First-principles data

We ran HSE06 on Ga3Al3P5As (No. 156) and found that its calculated bandgap is 2.1 eV.
We ran WC on YHfPtPd (No. 216) and found that its DOS within ~0.2 eV of EF is 0.821 states/eV per atom and its mean magnitude of the group velocity on the Fermi surface is 4.773 10⁵ m/s.
When PdInNiSn2 (P3m1) is calculated with r²SCAN, the calculated density is 8.800 g cm⁻³, the mean nearest-neighbour distance is 2.722 angstrom, the lattice constant a is 4.465 angstrom, the lattice constant c is 5.655 angstrom and the In-site bond length averaged over the 11 nearest neighbours is 3.021 angstrom.
We ran HSE06 on Lu2PdAg (No. 123) (+1% strain applied along the [110] axis) and found that its lowest q = 0 optical phonon frequency ν_opt (minus sign if imaginary) is 62.24 cm⁻¹.
We ran PBEsol+DMFT on Hf2VW (No. 225) and found that its largest lasting magnetic moment of any d shell in the paramagnetic regime is 2.381 μB and its maximum equal-time d-shell moment is 2.816 μB.
When TiNbO4 (I-4m2) (-1% uniaxial strain along [001]) is calculated with SevenNet-0 (machine-learned potential) (remark: without LO-TO splitting), the maximum zone-center phonon frequency (no LO-TO splitting) is 461 cm⁻¹.
When ordered Rb0.5Li0.5Br (No. 71) is calculated with HSE06, the calculated bandgap is 5.4 eV.
We ran r²SCAN+rVV10 on ordered Hf0.2Zr0.8Se2 (No. 164) (+1% strain applied along the [11-20] axis) and found that its calculated direct band gap is 1.254 eV.
We ran optPBE-vdW on AuCu5In2 (I4/mmm) and found that its V/N is 16 Å³ per atom.
We ran LDA on Rb2InLaS4 (P2/m) and found that its conduction-band effective mass is 0.22 m_e.
When AlB4N5 (I-4) (at 4 GPa) is calculated with HSE06+BSE, the n_BSE(589 nm) is 2.145.
We ran PET-MAD-S 1.6+D3(BJ) (machine-learned potential) on CsRbKSb (F-43m) and found that its V/N is 40 Å³ per atom.
We ran r²SCAN on Hg7STe6 (R-3m) (remark: without LO-TO splitting) and found that its maximum zone-center phonon frequency (no LO-TO splitting) is 152 cm⁻¹.
We ran MS2 on CsGeSb (No. 156) and found that its V/N is 36 Å³ per atom.
We ran MS1 on K3Sc2AlSb3H3 (R3) and found that its V/N is 29 Å³ per atom.
We ran PBEsol on Na3TlI4 (No. 65) and found that its Debye temperature from elastic wave velocities is 133.5 K.
We ran r²SCAN+SOC on HfZr5N6 (P-6m2) and found that its DOS within ~0.4 eV of EF is 0.258 states/eV per atom.
We ran HSE06 on V2Ni3 (No. 139) (in the V2Pd3 lattice) and found that its calculated bandgap is 0.0 eV.
When TaPt2SSe5 (P3m1) is calculated with HSE06+D3(BJ), the formation energy per atom is -0.6 eV per atom.
When Cu2MgSiS2Te2 (No. 42) is calculated with MACE-MPA-0 (machine-learned potential), the formation energy per atom is -0.5 eV per atom.
We ran HSE06 on Cs3LaLu2S6 (No. 8) and found that its calculated direct band gap is 3.625 eV.
When Ag2CuSbSe4 (No. 82) (in the Ag2CuPSe4 lattice) is calculated with HSE06, the calculated bandgap is 0.5 eV.
We ran Stillinger-Weber (force field) on Cd3SSeTe (No. 8) (remark: without LO-TO splitting) and found that its maximum zone-center phonon frequency (no LO-TO splitting) is 354 cm⁻¹.
We ran PET-OMat-S (machine-learned potential) on InGa3AsSb3 (R3m) (remark: without LO-TO splitting) and found that its maximum zone-center phonon frequency (no LO-TO splitting) is 235 cm⁻¹.